First-principles data

Q: What does r2SCAN-L give for the point defect Cd(Cu) in Mg3Y3PdCuGa [P-6, no. 174] (16.7% Cd)?
A: The density of states within about 0.4 eV of the Fermi energy is 0.709 states/eV per atom.

Q: What does GAM give for Fe3Pt2Ni [C2/m, no. 12]?
A: The density of states within about 0.2 eV of the Fermi energy is 0.704 states/eV per atom, the degree of spin polarisation around EF is -59.66 % and the highest spin moment of any atom is 2.995 Bohr magnetons.

Q: What does GGA-PBEsol give for the point defect Co(Ni) in NiAl7 [Fm-3m, no. 225] (1 in 4) (remark: doubtful)?
A: The density of states within about 0.4 eV of the Fermi energy is 0.449 states/eV per atom.

Q: What does SevenNet-0 (machine-learned potential) give for the point defect V(Ge)[0] (next to 1 Ge, 2 Si and 1 Sn) in Si4Ge3Sn [Cmm2, no. 35] (32-atom cell, from the pure elements)?
A: The E_f is 1.5 eV.

Task: estimate the DFT-LDA result for the point defect Fe(V) in D022 VAl3 (20% Fe).
Answer: density of states within about 0.4 eV of the Fermi energy 0.393 states/eV per atom, degree of spin polarisation around EF -15.41 %, total spin magnetic moment of the cell 1.559 Bohr magnetons and highest spin moment of any atom 1.300 Bohr magnetons

Q: What does r²SCAN give for the point defect Al(Sn) (site 1 of 3) in Sn3Ge5 [Pmm2, no. 25] (1 in 12)?
A: The substitutional energy is -0.1 eV.

Task: estimate the WC result for the (010) surface of Pb3S2Se [P21/m] (4.2 Å film).
Answer: electron affinity χ 3.1 eV

Task: estimate the SevenNet-l3i5 (machine-learned potential) result for TiNb2As [I-4, no. 82].
Answer: compression modulus 146 GPa

Task: estimate the HSE result for a TiVS3(010) slab [P21/m, no. 11] (9.7 Å film).
Answer: vacuum work function 5.0 eV

Q: What does DFT-LDA give for a sheet of MnS6F2 [C2/m] (1 layer) (remark: not the ground state)?
A: The electron affinity χ is 4.2 eV.

Q: What does HSE give for the point defect Pd(Rh) (site 2 of 3) in La2Rh4AgAs3 [C222, no. 21] (1 in 12)?
A: The density of states within about 0.4 eV of the Fermi energy is 0.376 states/eV per atom.

Q: What does MACE-MPA-0 (machine-learned potential) give for the point defect Ge(i)[0] in BaAuGe [P63/mmc, no. 194] (24-atom cell, from the pure elements)?
A: The E_f is 0.7 eV.

Q: What does r²SCAN give for KIrSe2 [R-3m, no. 166]?
A: The hole eff. mass (directional harmonic avg.) is 0.855 m₀.

Q: What does MACE-MPA-0 (machine-learned potential) give for a neutral Ni-on-Ge antisite in CaNiRuGe2 [I-4m2] (25-atom cell, from the pure elements)?
A: The E_f is 1.5 eV.

Q: What does r²SCAN give for an orthorhombic Co2Si(110) slab (8.8 Å film)?
A: The net magnetic moment μ is 0.7 μB/atom.

Q: What does DFT-LDA give for a NbRu3(100) slab [I4/mmm, no. 139] (7.7 Å film)?
A: The theoretical band gap Eg is 0.0 eV.
When bulk NbRu3 (phase not stated) is measured, the band gap is 0 eV (a metal, no gap).

Q: What does GGA-PBEsol give for a neutral Si vacancy (site 7 of 7) in Ge3Si7C2 [P3m1] (48-atom cell, from the pure elements)?
A: The E_f is 3.2 eV.

Task: estimate the HSE12 result for a chalcopyrite BeGeN2(110) slab (5.9 Å film).
Answer: electron affinity χ 3.1 eV

Task: estimate the TM result for BaCaMg [C2/m, no. 12].
Answer: density of states within about 0.4 eV of the Fermi energy 1.259 states/eV per atom

Task: estimate the rev-vdW-DF2 result for ScSe [P-6m2, no. 187].
Answer: density of states within about 0.2 eV of the Fermi energy 1.433 states/eV per atom and ⟨vF⟩ 2.181 10⁵ m/s

Q: What does GGA-PBEsol give for the (11-20) surface of Y4ZnC2Bi [P-6m2] (5.4 Å film)?
A: The vacuum work function is 3.2 eV.

Q: What does r²SCAN give for a Pd5Ni(10-10) slab [R32, no. 155] (4.0 Å film)?
A: The net magnetic moment μ is 0.6 μB/atom.

Q: What does optPBE-vdW give for a GeS2(010) slab [Fdd2, no. 43] (20.7 Å film) (remark: doubtful: it includes the strain energy of another functional's geometry)?
A: The surface energy per unit area is 0.3 J m⁻².

Task: estimate the r²SCAN result for an Au3Ag2In2(100) slab [C2/m, no. 12] (9.2 Å film).
Answer: theoretical band gap Eg 0.0 eV